formula, symmetry, system, method, remark, result
INT1 for aqueous HF/H₃O⁺-mediated Si–Ge cleavage in Si(OH)₃–GeH₃ (SiGe cluster model), -, "3 further explicit waters, etchant at 1 mol/L, its parts already together, associative path; at this point: adduct", ωB97M-V/SMD//B3LYP-D4, -, Wiberg bond order between the central Si and the leaving Ge 0.86; partial charge on the central Si from IAO population analysis 1.59 e; IAO atomic charge on the departing Ge atom 0.11 e; WBI of the newly formed Si–F bond 0.48
adsorbate-free Cu(111), -, "N atom (in C8H24N4Ta; bonded to 2 C and Ta; one of 4 alike) of the adsorbed product of the step Ta(NMe2)5 → Ta(NMe2)4* + NMe2*, coverage 1.14 per nm²", RPBE ΔSCF on r2SCAN+rVV10 geometries, "its lab check passed, but had no case like this; the product may have lower forms; the hole is probably overscreened in this small cell", N 1s core-level binding energy relative to EF (calibrated against one experimental peak) 399.00 eV
"F-substituted 2H-MoTe₂ (P63/mmc, 6.25% of the Te sublattice, 1.6×10²¹ dopants/cm³)", -, "bulk layered crystal, periodic array of neutral dopants, at the undoped r2SCAN+rVV10 lattice, site symmetry 3m, no spin-orbit coupling", HSE06 on r2SCAN+rVV10 geometries, "not checked against measurements; another form is close in energy, and other methods may prefer it; one dopant per cell can't show mixed charge states", number of mobile carriers per dopant in the bands of the host 0.00
polar orthorhombic HfO₂, Pca2₁, "titanium–silicon complex (Ti_Hf–Si_Hf), charge -3, spin 3/2, about C1 symmetry, nucleus: Ti with 7 O at 2.19 to 2.40 Å, part of the defect and with the most spin", HSE06 hybrid DFT, "transition-metal guests' couplings missed their lab check; a state with opposed spins is lower; the ground state is unsure; the electron may be partly the host's own; the orbital term is left out, and may be large", A_dip(⁴⁷Ti) (A∥ = A_iso + 2A_dip) -1.60 MHz
amorphous Ga-Zn oxide (Ga:Zn = 1:5), -, "Zn atom (bonded to 4 O; 3.61 Å from the defect) at an O vacancy (charge 0; the missing O was bonded to 1 Ga and 2 Zn; nearest metals Ga at 1.5 Å, Zn at 1.5 Å, Zn at 2.2 Å, Zn at 3.2 Å and Zn at 3.6 Å)", r2SCAN meta-GGA, such values missed their lab check; a learned potential made the glass, C_Q(⁶⁷Zn) -26.7 MHz; asymmetry parameter of the nuclear quadrupole interaction 0.67
WSi2, I4/mmm, Ge migration by the interstitial mechanism, PBEsol on r2SCAN geometries, not checked against measurements, migration energy in the (001) plane 2.25 eV; barrier to long-range 3D migration 2.97 eV
wurtzite BeO, P6₃mc, "nitrogen interstitial, in the lowest form on its migration path", r2SCAN meta-GGA, not checked against measurements, "defect relaxation volume in charge state -3 at EF = E_VBM 24.0 Å^3; relaxation volume at charge -3, Fermi level at the bottom of the conduction band 0.3 Å^3"
Si-I, -, "silicon interstitial, net spin 1 μB at charge +1 and 0 μB at charge 0, in a metastable form at charge +1", HSE06 + one-dimensional multiphonon theory, "one charge is never the lowest (negative U); one vibration describes it poorly; from an extrapolated curve; such values missed their lab check badly, and real capture can be far faster", "direct nonradiative multiphonon hole capture cross section at T = 300 K, initial charge state 0 4.9e-14 cm²; direct nonradiative multiphonon hole capture cross section at T = 150 K, initial charge state 0 8.6e-14 cm²; direct nonradiative multiphonon hole capture cross section at T = 450 K, initial charge state 0 3.3e-14 cm²; hole capture coefficient Cp at 300 K by direct multiphonon capture, initial charge state 0 7.6e-07 cm³/s; thermal activation energy of σp near 300 K, hole capture by the defect in charge state 0 -0.02 eV"
transition state of the gas-phase ligand metathesis of SiH₂ClCH₃ with Al(CH₃)₃ yielding SiH₂(CH₃)₂ and Al(CH₃)₂Cl, -, singlet path, ωB97X-D3(BJ), -, incipient Al–Cl bond distance 2.29 Å; BO_Mayer(Al–Cl) of the forming bond 0.59
amorphous In₂O₃, -, "O atom (bonded to 4 In; 1.82 Å from the defect) at an O vacancy holding two H (charge +2; as one H on metal and a hydroxyl; the missing O was bonded to 3 In; nearest metals In at 2.2 Å, In at 2.3 Å, In at 2.4 Å, In at 3.2 Å and In at 3.2 Å)", HSE06 on r2SCAN geometries, such values missed their lab check; a learned potential made the glass, ¹⁷O C_Q -3.22 MHz
solid Y(C12H24N3)3 (C12H24N3 has SMILES CC(C)N=C([N-]C(C)C)N1CCCCC1), -, "molecular crystal, space group P-1, 2 formula units per primitive cell, hypothetical packing copied from the Ce analogue", rev-vdW-DF2, -, mean distance between bonded yttrium and nitrogen atoms 2.384 Å; intermolecular d_min(H···H) 2.21 Å; shortest intermolecular C···H distance 2.78 Å; intermolecular d_min(C···C) 3.51 Å
"tetragonal (P42/nmc) ZrO2 with Sc on 6.25% of the cation sites, compensating vacancies on 1.56% of the O sites and uncompensated vacancies on 3.12% of the O sites", -, "stress-free, one quasi-random Zr30Sc2O61 cell", r2SCAN+rVV10, -, mean bond length at Sc sites 2.148 Å; mean bond length at O sites 2.155 Å
"Ru/o-HfO₂/Ru stack in short circuit ((111)-oriented Pca2_1 film, (0001)-oriented metal)", -, "6 cation planes thick, hcp Ru strained to fit the film, abrupt single-domain model, polarization counted from cubic fluorite, polarized from bottom to top, with one O vacancy just under cation plane 3 from the bottom (by its place in the cubic fluorite), on a site that is threefold in the bulk, one per 45 Å², neutral cell, planes counted from the interface that the polarization points away from", r2SCAN+rVV10, not checked against measurements, Fermi-level-referenced band shift from the defect at cation plane 1 -0.13 eV; Fermi-level-referenced band shift from the defect at cation plane 2 -0.34 eV; Fermi-level-referenced band shift from the defect at cation plane 3 -0.36 eV; Fermi-level-referenced band shift from the defect at cation plane 4 -0.31 eV; Fermi-level-referenced band shift from the defect at cation plane 5 -0.16 eV; Fermi-level-referenced band shift from the defect at cation plane 6 -0.03 eV
"O₃ on clean, adsorbate-free zinc-blende ZnS(110)", -, "coverage 0.82 per nm², intact", rev-vdW-DF2//r2SCAN+rVV10, "the same calculation in r2SCAN+rVV10 missed its lab check; at best metastable, as a reacted form is lower in r2SCAN+rVV10", binding energy to the surface (negative if bound) -0.85 eV
gaseous SOBr, -, name: bromooxosulfur, binary-encounter-Bethe (BEB) theory on G0W0 levels//ωB97X-D3(BJ), not checked against measurements, total ionisation cross section σ_ion for 70 eV electrons 8.75 Å²; total ionisation cross section σ_ion for 100 eV electrons 8.47 Å²; total ionisation cross section σ_ion for 200 eV electrons 6.66 Å²; total ionisation cross section σ_ion for 500 eV electrons 3.88 Å²; total ionisation cross section σ_ion for 1000 eV electrons 2.34 Å²
grain boundary diffusion of Au along the Σ5 (310)[001] symmetric tilt grain boundary in fcc Rh, -, -, RPBE, the same calculation in r2SCAN missed its lab check, relative stability of substitutional Au (energy above the lowest-energy Au state there) 0.00 eV; energy difference between the substitutional Au–vacancy pair on Rh sites and the most stable state of Au there 0.96 eV; energy of the Au interstitial/interstitialcy relative to the lowest-energy Au configuration there 0.94 eV
gas-phase oxidative addition Pt(CH3)2(cod) + CH3CH2I → Pt(C2H5)(CH3)2(cod)I, -, "cod: 1,5-cyclooctadiene", PBE0-D3(BJ)//ωB97X-D3(BJ), the same calculation in ωB97M-V missed its lab check on activation energies; backside and radical paths weren't searched, enthalpy of the singlet transition state relative to the separated reactants at 298 K 149.3 kJ mol⁻¹
clean (110) surface of molybdenum, -, "one impact of a neutral 75 eV Ar atom, incident along the normal, aimed at a point 0.1 Å from the middle of the widest gap between the top atoms, on a line that passes 1.56 Å from Mo at the top and 1.72 Å from Mo at the top, slab at 0 K, depths below the host's highest atom, negative above it", r2SCAN molecular dynamics, "one trajectory, not a mean", r(projectile–nearest atom) at t = 0.7 fs 4.22 Å; r(projectile–nearest atom) at t = 4.1 fs 3.62 Å; r(projectile–nearest atom) at t = 7.5 fs 3.05 Å; r(projectile–nearest atom) at t = 10.9 fs 2.51 Å; r(projectile–nearest atom) at t = 14.4 fs 2.05 Å; r(projectile–nearest atom) at t = 18.1 fs 1.72 Å
"β-Si₃N₄(10-10) surface bearing 4.5 NH₂ and 4.5 NH per nm², with 3.0 HCl per nm² adsorbed", -, 1.32 nm² cell, r2SCAN+rVV10, -, mean Bader charge (added Cl held by hydrogen bonds alone) -0.79 e
Ge-I, -, "gallium–vacancy pair (V_Ge–Ga_Ge), at the measured lattice, charge -3, atom: Ga with 3 Ge at 2.42 to 2.43 Å, part of the defect", PBEsol ΔSCF on r2SCAN geometries, "such values missed their lab check, which had only other elements; one k-point can split like atoms by about 0.3 eV; less sure, as charge may have moved towards the hole", Ga 2p core-level binding energy shift relative to substitutional Ga on the Ge site in charge state -1 0.04 eV
rock-salt MgO, -, "rhodium-for-magnesium substitution, net spin 1 μB at charge 0 and 2 μB at charge -1", r2SCAN meta-GGA, "such barriers missed their lab check, and real ones can be far lower", "height of the crossing point above the initial-state minimum in the configuration coordinate diagram, electron capture at q = 0 0.03 eV; electron capture barrier from Marcus theory (initial charge state 0) 0.05 eV; non-radiative hole-capture barrier by Marcus theory, starting from charge state -1 0.82 eV"
am-Al₂O₃ with a surface OH concentration of 7.2 per nm², -, "C atom (bonded to 3 H and O; C-O 1.44 Å) of intact adsorbed SiPh(OMe)3, coverage 0.45 per nm²", r2SCAN ΔSCF on r2SCAN+rVV10 geometries, "not checked against measurements; one small patch, and a learned potential made the glass; the surface is metastable, as it has a lower form", "core-level C 1s binding-energy shift (relative to C bonded to 3 H and O in gaseous SiPh(OMe)3, 1.42 Å from its heavy neighbour) -0.19 eV; initial-state part of the C 1s shift (relative to C bonded to 3 H and O in gaseous SiPh(OMe)3, 1.42 Å from its heavy neighbour) 0.47 eV; final-state (screening) part of the C 1s shift (relative to C bonded to 3 H and O in gaseous SiPh(OMe)3, 1.42 Å from its heavy neighbour) -0.66 eV"
hydroxylated α-quartz SiO₂(0001) (9.7 geminal silanols/nm²), -, "ordered monolayer of the silanetriol C11H27NO3Si (O-H* + R-Si(OH)3 → O-Si(OH)2R* + H2O, R = 11-aminoundecyl), 4.87 molecules per nm², 1 per cell", optB88-vdW on rev-vdW-DF2 geometries, not checked against measurements; the silanes aren't cross-linked; includes a rearrangement of the surface, "average reaction energy per adsorbate (uncoated surface and gas as reference, negative = favourable) -1.90 eV"
HCOOH* → COOH* + H* on Ru(10-15) precovered with 0.6 cymene nm⁻², -, "1.69 nm² cell, cymene: p-cymene", harmonic transition-state theory on optB88-vdW//rev-vdW-DF2, the same calculation in rev-vdW-DF2 missed its lab check on clean surfaces' barriers; the search may have missed a lower arrangement of the layer, "log10 of the reverse rate coefficient in s⁻¹ per surface site at 300 °C, for unit coverages of the reacting species 4.0"
β-Ga2O3, C2/m, "N on O's site next to a vacancy of Ga, on the Ga site with 4 O neighbours at a mean 1.84 Å and the O site with 3 Ga neighbours at a mean 1.87 Å, net spin 1 μB at charge -1 and 0 μB at charge -2, in a metastable form at charge -2", HSE06 hybrid DFT, one charge is never the lowest (negative U), (−1/−2) double acceptor level above the valence band 3.88 eV; (−1/−2) double acceptor level below the conduction band 0.33 eV
Ti(NMe2)4 adsorbed on bare In0.5Ga0.5As(110), -, "coverage 0.51 per nm², intact", r2SCAN+rVV10, this method missed its lab check; the alloy is an ordered stand-in, binding energy to the surface (negative if bound) -1.55 eV
S substituting for O near the interface of amorphous HfO₂ on single-layer MoS₂, -, "1.4 Å into the amorphous HfO2 from interface 2, at a site bonded to 3 Hf", HSE06+D3(BJ), one site in one model; this method missed its lab check, "isotropic S-33 hyperfine coupling constant of the atom with the largest spin density, charge state +3 48.9 MHz"
cyclic CCCHCCH(O)CH adsorbed on the Ir(100) surface, -, -, r2SCAN+rVV10//rev-vdW-DF2, the same calculation in rev-vdW-DF2 missed its lab check, "E_form (ref. H₂O(g), CH₄(g), H₂(g)) 8.24 eV"
gaseous YBr2, -, name: yttrium dibromide, binary-encounter-Bethe (BEB) theory on G0W0 levels//ωB97X-D3(BJ), not checked against measurements, total ionisation cross section σ_ion for 8 eV electrons 0.328 Å²; total ionisation cross section σ_ion for 10 eV electrons 0.823 Å²; total ionisation cross section σ_ion for 12 eV electrons 2.04 Å²; total ionisation cross section σ_ion for 15 eV electrons 4.91 Å²; total ionisation cross section σ_ion for 20 eV electrons 8.39 Å²; total ionisation cross section σ_ion for 30 eV electrons 12.0 Å²
4H-SiC, -, "vacancy–germanium complex (V_C–Ge_Si), on the hexagonal site of Si and the quasi-cubic site of C, net spin 0 μB at charge +2 and 1 μB at charge +1", HSE06 + one-dimensional multiphonon theory, "the carrier changes its orbital on the way; such values missed their lab check badly, and real capture can be far faster", "direct nonradiative multiphonon hole capture cross section at T = 300 K, initial charge state +1 1.4e-21 cm²; direct nonradiative multiphonon hole capture cross section at T = 150 K, initial charge state +1 4.6e-23 cm²; direct nonradiative multiphonon hole capture cross section at T = 450 K, initial charge state +1 1.4e-20 cm²; hole capture coefficient Cp at 300 K by direct multiphonon capture, initial charge state +1 1.3e-14 cm³/s; thermal activation energy of σp near 300 K, hole capture by the defect in charge state +1 0.14 eV"
clean rutile SnO₂(110) slab, -, "ordered monolayer of the carboxylic acid C12H25NO2 (R-COOH → RCOO* + H*, R = 11-aminoundecyl, H* on a surface anion), 2.33 molecules per nm², 1 per cell", rev-vdW-DF2, this kind of calculation missed its lab check; sensitive to the slab's thickness; such tilts were far too large, chain tilt angle from the surface normal 67 °
the gas-phase ion-pair formation e⁻ + CoCp(PMe3) → CoCp⁻ + PMe3⁺ + e⁻, -, -, PBE0-D3(BJ)//ωB97X-D3(BJ), not checked against measurements; a structure keeps a stray imaginary mode, 0 K thermochemical limit for the reaction 8.79 eV